Computed values

zinc blende BP (F4̄3m) by r²SCAN -> highest phonon frequency 24.7 THz, direction-averaged slow transverse sound speed 7.23 km/s, direction-averaged fast transverse sound speed 7.86 km/s, direction-averaged longitudinal sound speed 11.7 km/s
H₂ on the Si/Ti-terminated C54 TiSi₂(131) surface (a < b < c setting) by detailed balance with unit sticking on optB88-vdW//rev-vdW-DF2 (remark: the same calculation in rev-vdW-DF2 missed its lab check on binding energies) -> log10 of the desorption rate constant in s⁻¹ (200 °C) 10.4, log10 of the desorption rate constant in s⁻¹ (300 °C) 11.0, log10 of the desorption rate constant in s⁻¹ (400 °C) 11.3
gas-phase ion-pair formation e⁻ + allyl → CH2CHCH⁺ (rearranged) + H⁻ + e⁻, parent molecule: allyl radical by ωB97M-V//ωB97X-D3(BJ) (remark: not checked against measurements) -> thermochemical threshold energy at 0 K 11.05 eV
the gas-phase dissociative ionization e⁻ + MoSCl3 → MoSCl2⁺ + Cl + 2 e⁻ by ωB97M-V//ωB97X-D3(BJ) (remark: not checked against measurements) -> thermochemical threshold energy at 0 K 12.11 eV
otherwise clean Si(001)-2×1 with one Ga atom substituted at the nearest equivalent top-layer site that is not bonded to the site, reaction H* + H* → H2(g) (recombinative desorption) at neighbouring atoms of two dimers in one row (Si-H and Si-H), 2.36 nm² cell by r2SCAN+rVV10 (remark: a bare dimer is flat rather than buckled in some state) -> zero-point correction to the activation barrier -0.10 eV, zero-point correction to the reaction energy (to the separated products) -0.17 eV
aqueous [HfF3(H2O)5]⁺, dodecahedral, singlet by ωB97M-V/SMD//B3LYP-D4 with no outer waters (remark: a structure keeps a stray imaginary mode) -> HOMO energy -12.275 eV, LUMO energy (may be a diffuse state) 0.515 eV, continuum solvation energy -367.4 kJ/mol, dipole moment (about the center of mass) 8.19 D
bare amorphous InGaZnO4, surface Ga atom (bonded to 3 O, and to N of the adsorbate; 1.8 Å below the adsorbate-free surface's top heavy atom) beside reacted Ta(NMe2)5 (split into C8H24N4Ta (on Ga and O) and C2H6N (on Ga)), coverage 0.86 per nm² by HSE06 ΔSCF on r2SCAN+rVV10 geometries (remark: its lab check passed, but had no case like this; one small patch, and a learned potential made the glass; its calibration, in a metal, may not carry over; other products may be lower) -> core-level Ga 2p3/2 binding energy (from the vacuum level of the adsorbate-free surface, calibrated to one measured line) 1122.83 eV
hole-induced peroxide defect (self-trapped holes, net charge +2) in amorphous In-Ga-Zn oxide of atomic ratio In:Ga:Zn = 3:2:1, on atoms within a few Å of an O site at the top of the valence band, originally bonded to In at 2.01 Å, In at 2.04 Å, In at 2.11 Å, Fermi level at the conduction band minimum, against the perfect film by HSE (remark: a learned potential made the glass; not checked against measurements, and a related check on crystals missed; one site in one model) -> formation energy (charge +2) 2.73 eV
gas-phase reaction Mg(acac)2(OMe2) → Mg(acac)2 + Me2O, acac: acetylacetonato by a collision-limit estimate on CCSD(T)//PBE0-D3(BJ) (remark: not checked against measurements) -> log10 of an upper bound on the high-pressure rate constant in s⁻¹ (200 °C) 12.3
adsorbed CH₃N(CH₃)CHCHN(CH₃)CH₃ on the Ni-terminated (100) surface of δ-Ni₂Si (axis convention b < a < c) by r2SCAN+rVV10//rev-vdW-DF2 (remark: the same calculation in rev-vdW-DF2 missed its lab check) -> adsorption energy (negative if bound) -2.73 eV, formation energy (against CH4(g), NH3(g) and H2(g)) 4.96 eV
model native oxide of Mo: a-MoO₃, 4.1 OH nm⁻², tris(acetylacetonato)ruthenium adsorbed, 1.46 nm² cell by rev-vdW-DF2//r2SCAN+rVV10 (remark: not checked against measurements; an electron probably moves on adsorption; one patch of a glass that a learned potential made; the adsorbed molecule is an ion) -> molecular adsorption energy (negative if bound) -1.50 eV
zinc-blende InAs (F-43m), O on As's site by DD-RSH-CAM (remark: this method missed its lab check) -> highest stable charge 1 e, lowest stable charge 0.00 e